rMS-RPBEl run on CaMnNiP2(100) slab (space group I-4m2), 7.5 Å film finished: mean density of states in a window of roughly ±0.2 eV centred on E_F = 0.467 states/eV per atom, spin polarisation in the vicinity of the Fermi level = 9.32 %, largest local spin magnetic moment μ_spin = 3.213 μ_B
LDA run on InGaSTe (space group R3m), 2D sheet, 3 layers finished: electron band mass = 0.16 mₑ
PBEsol run on CaZrP2O8 (space group C2/m) finished: V/N = 13.2 A^3/atom
HSE06 run on Am2AsP (space group P4/mmm) (remark: doubtful: it includes the strain energy of another functional's geometry) finished: mixing enthalpy with respect to Fm-3m AmP and Fm-3m AmAs = -55.40 meV/atom
r2SCAN run on MgSn4Te5 (space group R-3m), (11-20) surface, 6.6 Å film finished: valence band maximum below the vacuum level = 4.61 eV
HSE06 run on AuGaSe2(010) slab (space group Pna2_1), 12.8 Å film finished: valence band maximum below the vacuum level = 6.17 eV
N12 run on Sr3PdCu (space group P21/m), (100) surface, 14.1 Å film finished: mean density of states in a window of roughly ±0.2 eV centred on E_F = 0.519 states/eV per atom
r2SCAN run on Hf2CrIn (space group P4/mmm), Cd incorporated on the In sublattice (Cd_In), 1 in 8 finished: a-axis length = 3.318 angstrom, lattice parameter c = 6.884 angstrom, average nearest-neighbor distance at the 14-coordinate dopant site = 3.182 angstrom, ΔV_atom/V_atom = -0.088 %
PET-OMat-S (machine-learned potential) run on CuAg3Zn2Ge2Se8 (space group C2) finished: V/N = 24.9 A^3/atom
HSE06 run on Zn3Se2Te(010) slab (space group Cc), 12.3 Å film finished: surface energy = 0.29 J/m2
HSE06 run on Pd3Tl2S2 (space group R-3m), Sn substituting for Tl (8-fold site), 1 in 8 finished: mean density of states in a window of roughly ±0.4 eV centred on E_F = 0.380 states/eV per atom
HISS run on Bi2InSbTe6, (010) film, about 10 Å thick (on the ordered crystal's own axes), with V for the outermost Sb finished: largest local spin magnetic moment μ_spin = 2.733 μ_B
HSE06 run on Zr3Al2O(001) slab (space group P4_132), 5.5 Å film (remark: doubtful: the gap is so narrow that the bands may be crossed or inverted) finished: calculated band-gap energy = 0.12 eV
r²SCAN+SOC run on Au3Cu2 (space group C2/m) (remark: doubtful: it includes the strain energy of another functional's geometry) finished: E_form = -0.04 eV/atom
LDA run on PtCu2 (space group P-3m1), (10-10) surface, 11.6 Å film finished: work function φ = 5.28 eV
HSE06 run on Ti3Ru3Ni2Al2 (space group Amm2), (010) surface, 6.2 Å film finished: mean density of states in a window of roughly ±0.2 eV centred on E_F = 0.518 states/eV per atom